Simulation summary

PBE+D3(BJ) gives ordered Mg0.5Hg0.5I2 [P-4m2] a hole effective mass (harmonic mean over directions) of 0.802 m_e, a Voigt–Reuss–Hill shear modulus of 5.32 GPa, an aggregate Young's modulus Y (VRH) of 14.07 GPa, an elastic stiffness constant C11 of 30.30 GPa and an elastic stiffness constant C12 of 3.54 GPa.
DFT-PBEsol gives ordered SrTi0.5Zr0.5O3 [P4/mmm] (remark: doubtful) a hole effective mass (harmonic mean over directions) of 1.261 m_e.
DFT-PBE predicts that Ti3Pt3Ge2Si [I-4m2] (+4.5% biaxial strain in the (001) plane, other dimensions held) has a hole effective mass (harmonic mean over directions) of 0.645 m_e, an E(ε) − E(0) of 66.03 meV/atom and a ⟨σ∥⟩ (tension positive) of 12.18 GPa.
WC predicts that ordered Ge0.5Si0.5O2 [P6_3] has a hole effective mass (harmonic mean over directions) of 2.100 m_e.
DFT-r2SCAN predicts that Bi4PO4Br [C2/m] has a hole effective mass (harmonic mean over directions) of 0.559 m_e.
DFT-r2SCAN predicts that ordered Hf0.75Zr0.25O2 [Cmmm] (remark: doubtful) has a hole effective mass (harmonic mean over directions) of 0.710 m_e.
optB86b-vdW+U predicts that TiGe3O8 [C2/m] (on the lattice of SnGe3O8) has a hole effective mass (harmonic mean over directions) of 1.557 m_e.
SCAN gives ordered Al0.75In0.25N [I4/mmm] (remark: doubtful) a hole effective mass (harmonic mean over directions) of 0.463 m_e.
optB88-vdW predicts that BiCuSeO [P4/nmm] (remark: doubtful) has a hole effective mass (harmonic mean over directions) of 0.600 m_e. As measured, it has a hole mass of 0.8 m_e (polycrystal, 298 K, density-of-states, undoped, single parabolic band analysis with acoustic phonon scattering, Seebeck and carrier concentration).
DFT (LDA) gives BaSnP2O8 [C2/m] (+1.6% uniaxial strain along [001]) (remark: doubtful) a hole effective mass (harmonic mean over directions) of 2.286 m_e.
DFT (LDA) gives ordered ZrGe0.5Si0.5O4 [P-4m2] (+3% biaxial strain in the (100) plane) (remark: doubtful) a hole effective mass (harmonic mean over directions) of 2.165 m_e.
DFT-r2SCAN gives Li4Ti2PbSiO10 [P-4m2] a hole effective mass (harmonic mean over directions) of 1.649 m_e.
DFT-r2SCAN gives lanthanum gadolinium oxide (LaGdO3) [P3m1] a hole effective mass (harmonic mean over directions) of 1.293 m_e and a highest spin magnetic moment among all atomic sites of 6.754 μB.
DFT (LDA) gives Zn7S6Se [R3m] a hole effective mass (harmonic mean over directions) of 0.394 m_e.
PBE+D3(BJ) predicts that ordered Hf0.5Zr0.5I4 [P2] has a hole effective mass (harmonic mean over directions) of 0.629 m_e.
DFT-PBE predicts that BeZn2S2Se [P3m1] has a hole effective mass (harmonic mean over directions) of 0.366 m_e.
DFT-PBE predicts that LaLuSc2O6 [P-3m1] has a hole effective mass (harmonic mean over directions) of 2.048 m_e.
DFT-r2SCAN gives TaVNb2O10 [Cm] (at 5 GPa) (remark: doubtful: the cells may differ in a second way, such as a distortion that only some of them made, so their differences needn't come from the stated change) a hole effective mass (harmonic mean over directions) of 1.973 m_e.
DFT-PBE predicts that Cs4InVP4 [I222] (remark: doubtful: the gap is so narrow that the bands may be inverted) has a hole effective mass (harmonic mean over directions) of 0.813 m_e.
DFT-PBE gives Al3SbAs2 [P3m1] a hole effective mass (harmonic mean over directions) of 0.217 m_e.
DFT-PBEsol gives Cd6S5Se [P3m1] a hole effective mass (harmonic mean over directions) of 0.344 m_e.
revTPSS gives lanthanum niobate (LaNbO4) [P-4m2] (on the lattice of LuNbO4) (remark: doubtful) a hole effective mass (harmonic mean over directions) of 1.020 m_e.
DFT-PBEsol gives potassium zirconate (K2ZrO3) [Pnma] a hole effective mass (harmonic mean over directions) of 2.320 m_e.
r2SCAN+rVV10 predicts that InAl4Sb5 [R3m] (at 3 GPa) has a hole effective mass (harmonic mean over directions) of 0.220 m_e.
DFT-PBEsol gives Ba2In2O5 [Ima2] (+1% uniaxial strain along [100]) (remark: doubtful) a hole effective mass (harmonic mean over directions) of 0.704 m_e.
SCAN predicts that ordered ScIn0.5Al0.5O3 [P-6m2] (on the lattice of Sc2YAlO6) has a hole effective mass (harmonic mean over directions) of 1.317 m_e.
DFT-PBEsol predicts that KScZr2O6 [Pmm2] (remark: doubtful) has a hole effective mass (harmonic mean over directions) of 2.240 m_e.
DFT-r2SCAN gives ordered Ba0.5Ca0.5TiO3 [R3m] a hole effective mass (harmonic mean over directions) of 1.294 m_e.
GLLB-SC predicts that ZrTiO4 [Cm] (+1.6% uniaxial strain along [010], other dimensions held) (remark: doubtful) has a hole effective mass (harmonic mean over directions) of 8.915 m_e.
vdW-DF gives InBN2 [P3m1] a hole effective mass (harmonic mean over directions) of 0.320 m_e.
mBJ predicts that HfSiC2 [P6_3mc] (+0.8% biaxial strain in the (0001) plane) (remark: doubtful) has a hole effective mass (harmonic mean over directions) of 1.470 m_e.
DFT-PBE gives Ba3SnTi2O9 [P4/mmm] (-1.6% uniaxial strain along [001]) (remark: doubtful) a hole effective mass (harmonic mean over directions) of 1.179 m_e.